DFT results

| Formula | Space group | Case | Method | Remark | Result |
|---|---|---|---|---|---|
| Al–ligand bond cleavage in Al(N(CH$_3$)$_2$)2* yielding Al(N(CH$_3$)$_2$)* and N(CH$_3$)$_2$* on the Al/Co-terminated CoAl(110) slab | - | - | r²SCAN+rVV10//rev-vdW-DF2 | this method puts whole depositions too far uphill; the slab's lower magnetic state isn't used | Δ$_r$E for separately adsorbed species -0.19 eV |
| Al$_2$O$_3$(0001) (α phase, fluorinated, bridging F: 15.3 nm⁻²) | - | surface F atom (bonded to O of the adsorbate; 1.4 Å above the adsorbate-free surface's top heavy atom) beside reacted atomic O (turned into FO (with F from the slab, on Al)), coverage 0.73 per nm² | PBEsol ΔSCF on r²SCAN+rVV10 geometries | its lab check passed, but had no case like this; other products may be lower; less sure, as electrons probably drifted into a level that the hole pulls down | F 1s core-level binding energy (CLBE, from the surface's pre-adsorption vacuum level, aligned to one measured peak) 692.69 eV |
| dissociative electron ionisation of an isolated SiF(OH)$_2$ molecule giving neutral Si(OH)$_2$, F⁺ and 2 outgoing electrons | - | - | PBE0-D3(BJ)//ωB97X-D3(BJ) | not checked against measurements | thermochemical reaction threshold ΔE(0 K) 22.00 eV |
| Cu2ScAl | Fm-3m | r2SCAN structure | DFT-HSE06 | - | v$_F$ (Fermi-surface average) 7.77 ×10⁵ m/s |
| isolated NH$_3$ molecule on unsupported graphene with a V$_6$ pore (one hexagon removed) lined by 6 O atoms in place of C | - | - | HSE06-D3(BJ) on r²SCAN+rVV10 geometries | r2SCAN+rVV10 missed its lab check on the few such cases measured; partly strain, at r2SCAN+rVV10's lattice constant | ΔE (free gas → permeation TS) 0.272 eV; energy difference between the permeation transition state and the physisorbed state 0.48 eV |
| amorphous In-Ga-Zn oxide (In:Ga:Zn = 1:1:4) | - | In atom (bonded to 6 O; 2.72 Å from the defect) at interstitial H (charge -1; as a hydroxyl; nearest metals Ga at 2.5 Å, In at 2.5 Å, In at 2.6 Å, In at 2.7 Å and Zn at 2.8 Å) | LAK on r²SCAN geometries | such values missed their lab check, which had only other elements; a learned potential made the glass; it may ionize in a larger cell; metals trap two of the electrons, and in HSE06 such forms are almost never as stable as charge +1; includes a lasting rearrangement of the glass | ¹¹⁵In nuclear quadrupole coupling constant (C_Q) 164 MHz |
| gas-phase electron-impact dissociative ionization e + CF$_3$CF$_2$CH$_3$ → CH$_3$CFCF$_3$⁺ + F + 2e | - | parent molecule: 1,1,1,2,2-pentafluoropropane | PBE0-D3(BJ)//ωB97X-D3(BJ) | - | thermochemical reaction threshold ΔE(0 K) 13.45 eV |
| low quartz (silicon(IV) oxide) | - | (O$_\text{i}$ + Hf$_\text{Si}$) complex, charge -1, spin 1/2, about C1 symmetry, nucleus: Hf with 5 O at 1.94 to 2.05 Å, part of the defect, 2.04 Å from the atom with the most spin | DD-PBE0 on HSE06 geometries | the isotropic part lacks core polarization | Hf-177 isotropic HFCC -48.0 MHz; axial part (A∥ − A$_{iso}$)/2 of the ¹⁷⁷Hf hyperfine tensor 0.81 MHz |
| elemental silicon (Si) | - | (F$_\text{i}$ + Bi$_\text{Si}$) complex, charge 0, C3v symmetry, local vibrational mode: the only one, mainly a stretch of Si-F | DFT-r2SCAN | - | fraction of the mode's kinetic energy localized on the defect's F atom 0.55; kinetic energy distribution (KED) fraction for one silicon atom 1.72 Å from the defect's fluorine 0.34; angle of the mode eigenvector to a ⟨111⟩ axis at the defect's fluorine atom 0 deg |
| clean (100)-oriented MgO surface | - | C atom (bonded to 3 H and N; one of 2 alike) of intact adsorbed SiMe3(NMe2), coverage 0.71 per nm² | r²SCAN on r²SCAN+rVV10 geometries | - | C Bader charge (ground state) 0.31 e; Bader charge of C with the core hole (hole charge included) -0.79 e; increase in the adsorbate's Bader electron population with the core hole (an overestimate of the charge transfer) 0.11 |
| molybdenum (Mo) | #229 | substitutional-interstitial Al-C pair (Al on the Mo site), 108-site supercell | DFT-r2SCAN | - | Al–C distance in the lowest-energy configuration found 1.90 Å |
| gas-phase reaction MoO2(Me-amd)2 + H2 → MoO2H(Me-amd) + HMe-amd | - | Me-amd: N,N'-dimethylacetamidinato | PBE0-D3(BJ) | - | absolute value of the TS imaginary frequency 732 cm^-1; r$_{TS}$(H-H, breaking) 0.898 Å; d$_{TS}$(Mo-N), breaking bond 2.963 Å; transition-state N-H bond length (bond being formed) 1.455 Å; transition-state Mo-H bond length (bond being formed) 1.991 Å |
| Si$_{0.5}$Ge$_{0.5}$(100)-(2×1) with one F per dimer atom | - | etch step F2(g) → F (on a further Ge and a further Ge) + F (on its neighbour Si), with the surface's Ge-Ge parted (the first reaction of F2 near the Ge-Si back bond of (*Si)2GeF2; once the site has reacted with 1 F2), at a site where one Ge atom starts bonded to F at 1.72, F at 1.77, Si at 2.39, Si at 2.40 Å, 1.22 nm² cell | rev-vdW-DF2//r²SCAN+rVV10 | r2SCAN+rVV10 missed its lab check on barriers; another bond may react more easily; one random arrangement of the alloy; the saddle may be that of another motion | activation barrier relative to the adsorbed state 0.04 eV; TS energy relative to separated reactants -0.11 eV; reverse barrier 5.09 eV; highest overall barrier between any state and a later state on the energy profile 0.04 eV |
| gaseous Zr(SH) | - | name: (sulfanyl)zirconium | B2GP-PLYP-D3(BJ)//ωB97X-D3(BJ) | not checked against measurements; a ground state's spin is unsure; spin-contaminated; the neutral has a lower form | EA_v 0.99 eV |
| amorphous GaZnO_x (Ga/Zn = 2/1) | - | O atom (neighbours Ga at 1.85 Å (which has 4 O), Ga at 1.92 Å (4 O), Ga at 1.96 Å (5 O); 2.21 Å from the defect) at an O vacancy (charge +2; the missing O was bonded to 3 Ga; nearest metals Ga at 2.0 Å, Ga at 2.2 Å, Ga at 2.4 Å, Zn at 3.1 Å and Ga at 3.1 Å) | LAK ΔSCF on r²SCAN geometries | not checked against measurements; a learned potential made the glass; without the cell's charged background, about 0.2 eV higher per unit of positive charge | core-electron binding energy shift ΔCEBE of O 1s from the O mean in the defect-free film 1.10 eV |
| Ta2N | P-3m1 | r2SCAN structure | r²SCAN + Boltzmann transport with a constant relaxation time | this method missed its lab check on Hall coefficients for a constant mean free path | ordinary low-field Hall coefficient R$_H$ for B ∥ a at 295 K (negative for electrons) -1.45 ×10⁻¹⁰ m³/C; low-field ordinary R$_H$ (295 K, H ∥ c) -1.38 ×10⁻¹⁰ m³/C; ordinary ⟨R$_H$⟩ (295 K, B → 0, orientation average) -1.43 ×10⁻¹⁰ m³/C |